Q: What does PBEsol on HSE06 geometries give for the In_Si–Zn_Si center in diamond cubic Si (charge 0, spin 1/2, about Cs symmetry, nucleus: Si with 3 Si at 2.33 to 2.37 Å and 1 Zn at 2.38 Å, with the most spin, mean of 2 alike) (remark: the cell is far too small for this state)?
A: The spin-up minus spin-down electron count in the atom's Voronoi cell is 0.073 electrons.

Q: What does r2SCAN+rVV10 give for a full inhibitor layer of butanal (bound by butanal → C4H7O* + ½ H2) on bare Mo(110) (1.54 nm² cell, 5.9 molecules per nm²)?
A: The work function is 3.08 eV.

Task: estimate the r2SCAN result for brittle cleavage along a (0001) sheet of Si solutes occupying Ru lattice sites in hexagonal Ru in #194 (3.95 Si per nm² or 1 per 4 primitive cells of the plane, neutral cell, cut between atomic planes 2.13 Å apart, with Si in the crystal before cleaving).
Answer: Si Bader charge 0.44 e, d_min(Si-Ru) 2.632 Å and expansion perpendicular to the sheet -0.07 Å

Q: What does r2SCAN give for a Ga atom (neighbours O at 1.80, 1.83, 1.85 and 1.86 Å; nearest metal In at 2.98 Å; 4.4 Å from the defect) at an O vacancy (charge +1; the missing O was bonded to 2 Ga and 1 Zn; nearest metals Ga at 1.8 Å, Zn at 2.1 Å, Ga at 2.7 Å, Zn at 3.1 Å and Zn at 3.6 Å) in amorphous InGaZnO4 with a low mass density of 5.24 g cm⁻³ (remark: not checked against measurements; a learned potential made the glass; this method's Ga and In couplings were 30 to 70% too small in two measured radicals; the isotropic part lacks core polarization; this form is never the stable one in HSE06)?
A: The isotropic component of the ⁶⁹Ga hyperfine coupling tensor is 66.7 MHz, the smallest-magnitude principal component of the ⁶⁹Ga HFC tensor is 64.1 MHz, the intermediate-magnitude principal value of the ⁶⁹Ga hyperfine tensor is 64.4 MHz and the largest-magnitude principal value of the ⁶⁹Ga hyperfine tensor is 71.7 MHz.

Q: What does PBE0-D3(BJ) give for gaseous AsH2(OtBu)?
A: The μ is 1.41 D, the HOMO level is -7.56 eV, the calculated HOMO-LUMO separation is 7.15 eV, the E_ZPVE is 371.3 kJ mol⁻¹, the entropy at 298 K and standard pressure is 382 J/(mol K) and the harmonic ν̃ of the most intense IR band is 2136 1/cm.

Q: What does rev-vdW-DF2 give for CH2C(ads) → CHC(ads) + H(ads) on the Ir(211) surface (remark: not checked against measurements)?
A: The energy change of the surface reaction, each species adsorbed on its own is -0.62 eV.

Task: estimate the LAK on r2SCAN geometries result for an In atom (neighbours O at 2.08, 2.10, 2.13, 2.15 and 2.26 Å; nearest metal Ga at 3.10 Å; 6.3 Å from the defect) at an O vacancy holding one H (charge 0; as H on metal; the missing O was bonded to 3 Ga; nearest metals Ga at 1.8 Å, Ga at 2.0 Å, Ga at 2.3 Å, In at 2.9 Å and Zn at 3.1 Å) in a-InGaZnO (In:Ga:Zn = 1:4:1) (remark: a learned potential made the glass; the structure isn't a minimum in HSE06; this form is never the stable one in HSE06).
Answer: s-like net spin within the atom's PAW radius 0.002 electrons, p-electron spin moment of the atom within its PAW sphere 0.001 electrons and n_d↑ − n_d↓ in the atom's PAW sphere 0.000 electrons

Task: estimate the HISS + transition-state theory with r2SCAN prefactors result for V_O in amorphous In-Ga-O (In:Ga = 1:2 at. ratio) (180-atom sample no. 2) (remark: a learned potential made the glass; not checked against measurements; corrected for the glass's own relaxation).
Answer: base-10 logarithm of the defect diffusivity in cm²/s at 100 °C, Fermi energy at the conduction band edge, with trapping at charge 0 -35.7, base-10 logarithm of the defect diffusivity in cm²/s at 200 °C, Fermi energy at the conduction band edge, with trapping at charge 0 -28.4, base-10 logarithm of the defect diffusivity in cm²/s at 300 °C, Fermi energy at the conduction band edge, with trapping at charge 0 -23.6 and base-10 logarithm of the defect diffusivity in cm²/s at 400 °C, Fermi energy at the conduction band edge, with trapping at charge 0 -20.2

Task: estimate the one-shot HSE06 on r2SCAN+rVV10 orbitals and geometries result for an unsupported (101) nanosheet comprising 6 cationic layers of t-HfO2 (P42/nmc) (indexed on a 3.6 × 3.6 × 5.2 Å cell, with 2 H2O taken up on each face per 45 Å² cell) (remark: not checked against measurements; sensitive to the arrangement of H).
Answer: ΔIP vs. bare film (bulk VBM reference, mean of both surfaces) -0.19 eV

Task: estimate the r2SCAN+rVV10 result for the reaction Ru(tmm)(CO)3 → Ru(tmm)(CO)2* + CO* (Ru(tmm)(CO)3 = tricarbonyl(trimethylenemethane)ruthenium) on pristine TiN(100) (1.16 nm² cell).
Answer: q_Bader of the reacting Ti atom at the transition state 1.86 e, q_Bader of the reacting Ru atom at the transition state 0.62 e and q_Bader of the reacting C atom at the transition state 0.76 e

Task: estimate the transition-state theory on rev-vdW-DF2//r2SCAN+rVV10 result for the reaction O-H* + Ru(EtCp)2 → O-Ru(EtCp)* + EtCpH (Ru(EtCp)2 = bis(ethylcyclopentadienyl)ruthenium) at a full inhibitor layer of 2,2,6,6-tetramethyl-3,5-heptanedione (enol) (bound by Hthd + OH* → C11H19O2* + H2O; 1.4 per nm²) on a-SiO2 with an OH site density of 4.1 sites/nm² (1.45 nm² cell, gas at 10 Pa) (remark: not checked against measurements; one patch of a glass that a learned potential made; the reference layer relaxed to a lower form; the slab has a lower form; with estimated vibrations).
Answer: log10 of net reaction events per site per second at 150 °C, disregarding competing reactions -34.3, log10 of net reaction events per site per second at 250 °C, disregarding competing reactions -27.7 and log10 of net reaction events per site per second at 350 °C, disregarding competing reactions -23.5

Task: estimate the RPBE//rev-vdW-DF2 result for Rh(C2H4)2* dissociation into Rh(C2H4)* and C2H4* on Rh(111) (remark: this method puts whole depositions too far uphill).
Answer: energy change of the surface reaction, each species adsorbed on its own -0.23 eV